First-principles data

OH-terminated α-cristobalite SiO2(101) with 4.9 single Si-OH groups per nm², band of the O-H stretch of hydrogen-bonded OH bonded to Si (the highest in wavenumber of 4 such; one mode per cell) at the reacting site before the step Si-O-H* + HfCl4 → Si-O-HfCl3* + HCl (earlier: SiCl4 binds at O-H and loses Cl as HCl, then H2O replaces the grafted group's Cl with OH, releasing HCl (three times)), cell area 1.6 nm² by GGA-PBEsol (remark: not checked against measurements; rough, from few k-points) => in-plane infrared intensity Ix + Iy per cell 470 km/mol
baddeleyite-type HfO2, S_O–Ti_Hf complex, charge +2, on the O site with 3 Hf at 2.04 to 2.14 Å, atom: O with 1 S at 1.68 Å, 1 Ti at 2.19 Å and 2 Hf at 2.22 to 2.26 Å, 1.7 Å from the defect by r2SCAN ΔSCF (remark: such values missed their lab check) => O 1s core-level shift relative to the same site in the perfect crystal 2.42 eV, O 1s XPS chemical shift vs. the mean of all oxygen sites in the defect-free crystal 2.17 eV, O 1s BE shift due to initial-state effects, relative to the same lattice site in the pristine bulk 2.68 eV, final-state relaxation contribution to the O 1s BE shift from the perfect-lattice value at the same site -0.26 eV
amorphous form of InGaZnO4, O atom (bonded to 2 In, 1 Ga and 1 Zn; 3.23 Å from the defect) at an O vacancy holding one H (charge -1; as H on metal; the missing O was bonded to 1 Ga and 3 Zn; nearest metals Zn at 1.6 Å, Zn at 1.8 Å, Ga at 1.9 Å, Zn at 2.0 Å and In at 3.4 Å) by r2SCAN meta-GGA (remark: such values missed their lab check; a learned potential made the glass; metals trap two of the electrons, and in HSE06 such forms are almost never as stable as charge +1) => C_Q (e²qQ/h) of ¹⁷O -1.28 MHz, electric-field-gradient (EFG) asymmetry η 0.80
V_O near the SiO2/relaxed Si0.25Ge0.75(001) interface, 0.1 Å into the Si0.25Ge0.75 from interface 1, total charge 0, reaction: Si-Si + H2 → Si-H + H-Si by r2SCAN+rVV10 + transition-state theory with a kT/h prefactor (remark: one path at one site in one model; may include a change elsewhere in the stack; the reactants have a lower arrangement; not checked against measurements) => log10 of the ZPE-corrected forward rate constant in s⁻¹ at 125 °C -14.8, log10 of the ZPE-corrected forward rate constant in s⁻¹ at 400 °C -3.2
Ru(PF3) on CO/Ru(0001) at a precoverage of 5.9 CO/nm², surface cell area 1.02 nm² by rev-vdW-DF2 (remark: a bond is so stretched that an adsorbate may be little more than its pieces; a ligand is bound by another atom than usual) => adsorbate net charge from Bader charge analysis 0.04 e, adsorbate-induced work function change -0.14 eV
fluorinated (-111) facet of m-ZrO2 carrying 18.0 F per square nanometre, reaction Zr(OCH3)3* + F* → Zr vacancy + ZrF(OCH3)3(g) at a top Zr atom (originally bonded to 6 F; already out on the surface, 6.4 Å from its lattice site), restructured surface, 1.33 nm² supercell by rev-vdW-DF2//r2SCAN+rVV10 (remark: not checked against measurements; includes a rearrangement of the surface; the surface has many rebuilt forms, and lower ones may exist; the surface is metastable, as it has a lower form) => energy change on desorption of the etch product 2.62 eV
Sr/1T-PtSe2 monolayer with one upper-face Se monovacancy (one Sr atom, no substrate), adsorption site on approach from below by r2SCAN+rVV10 (remark: this method missed its lab check) => h above the central plane of the sheet -2.97 Å
theta-Al2O3, Ga_Al–v_O complex, lowest-energy configuration for each charge state by HSE06 hybrid DFT (remark: the supercell may bias an open shell's anisotropy; a charge isn't stable at this strain; not checked against measurements) => defect level E(0/-1) − Ev, (001) biaxial strain of +2% 6.245 eV
loss of one H atom from adsorbed AlHCl to the Al/Ru-terminated RuAl(110) surface, leaving AlCl* and H* by rev-vdW-DF2 => TS Al···H distance (bond cleavage) 2.45 Å, absolute value of the transition-state imaginary frequency, frozen slab 355 cm^-1, net Bader charge of the adsorbate at the transition state 0.75 e, E_ZPE(TS) − E_ZPE(IS) -0.04 eV
unpassivated θ-TaN(0001), Ta-terminated, ordered monolayer of the thiol C8H18S (R-SH → RS* + ½ H2, R = octyl), 5.38 molecules/nm², 2 per cell by r2SCAN+rVV10 on rev-vdW-DF2 geometries (remark: not checked against measurements) => work function of the surface without the monolayer 5.24 eV
excess Y atom in non-crystalline Ti35Al15N50, atom relaxed after insertion at the largest voids, unweighted mean over sites by RPBE on r2SCAN geometries (remark: not checked against measurements; a learned potential made the glass; the glass settled further at some sites) => E_sol vs. bulk Y -0.93 eV
amorphous In-Ga-Zn oxide (In:Ga:Zn = 1:3:2), Zn atom (bonded to 4 O; 2.57 Å from the defect) at interstitial H (charge +1; as a hydroxyl; nearest metals Ga at 2.4 Å, Zn at 2.6 Å, Ga at 2.7 Å, Ga at 2.9 Å and Zn at 3.0 Å) by r2SCAN meta-GGA (remark: not checked against measurements; a learned potential made the glass; without the cell's charged background, about 0.2 eV higher per unit of positive charge; with the core hole its sign may differ) => initial-state Zn 1s core-level binding energy shift relative to the Zn average in the defect-free film -0.30 eV, change in the atom's initial-state Zn 1s binding energy on introducing the defect 0.03 eV